* Rb4AuICl2 [P2/m], point defect O_{Cl} (site 2 of 2), 1/8 substitution: DFT-r2SCAN net spin magnetization integrated over the cell 1 μB, highest spin moment of any atom 0.983 μB
* InGaAl2Sb4 [Amm2], neutral point defect V_{Sb} (site 2 of 6), periodic cell with 32 atoms: DFT-PBEsol (remark: doubtful) net spin magnetization integrated over the cell 0.316 μB, highest spin moment of any atom 0.035 μB
* ZrTi2TaN4 [P2/m], vanadium-on-Ta substitution, 1/4 substitution: HSEsol (remark: doubtful) net spin magnetization integrated over the cell 1.926 μB
* Ca4BiTe2I [I4/mmm], neutral I-on-Ca antisite (next to 2 Bi, 2 I and 2 Te), 32-atom cell: DFT-r2SCAN (remark: doubtful) net spin magnetization integrated over the cell 0.410 μB, highest spin moment of any atom 0.105 μB
* HgO [P3221], Ir substituting for Hg, 8.33% Ir: DFT (LDA) net spin magnetization integrated over the cell 1.097 μB, highest spin moment of any atom 0.737 μB
* Ti4SnTe8 [R-3m], neutral point defect V_{Ti} (site 2 of 2), periodic cell with 26 atoms: DFT (LDA) (remark: doubtful) net spin magnetization integrated over the cell 0.015 μB, highest spin moment of any atom 0.012 μB
* Rh2O3(II)-type Al2O3, vanadium-on-Al substitution, 6.25% V-doped: DFT-PBEsol net spin magnetization integrated over the cell 2 μB, highest spin moment of any atom 1.545 μB
* Ca2FeSbO6 [P21/c], neutral Fe vacancy, 40-atom cell: DFT-r2SCAN (remark: not the ground state) net spin magnetization integrated over the cell 12 μB, highest spin moment of any atom 4.039 μB
* Sc2MnS4 [I4_1/amd], point defect In_{Sc}, 1/8 substitution: r²SCAN-L (remark: not the ground state) net spin magnetization integrated over the cell 20 μB, highest spin moment of any atom 4.257 μB
* Cd5ZnSTe5 [P3m1], point defect In_{Cd} (site 4 of 5), 1/15 substitution: HSEsol (remark: doubtful) net spin magnetization integrated over the cell 0.500 μB, highest spin moment of any atom 0.157 μB
* KAuH3 [I4/mmm], point defect Ca_{K}, 1/8 substitution: DFT-r2SCAN (remark: doubtful) net spin magnetization integrated over the cell 0.400 μB, highest spin moment of any atom 0.018 μB
* Ga3Se2S [P3m1], P substituting for S (site 2 of 2), 1 in 6: DD-RSH-CAM (remark: doubtful) net spin magnetization integrated over the cell 1 μB
* TiAuAl [F-43m], point defect Sc_{Ti}, 1/8 substitution: DFT-r2SCAN net spin magnetization integrated over the cell 1 μB, highest spin moment of any atom 0.127 μB
* MgO [Fm-3m], Ga substituting for Mg, 12.5% Ga: vdW-DF-cx (remark: doubtful) net spin magnetization integrated over the cell 0.160 μB, highest spin moment of any atom 0.057 μB
* YInAlN3 [P2_1], neutral point defect V_{Al}, periodic cell with 36 atoms: DFT-PBEsol net spin magnetization integrated over the cell 3 μB, highest spin moment of any atom 0.542 μB
* InGa6P7 [P1], neutral P vacancy (site 3 of 4), 28-atom cell: DFT (LDA) (remark: doubtful) net spin magnetization integrated over the cell 0.000 μB, highest spin moment of any atom 0.000 μB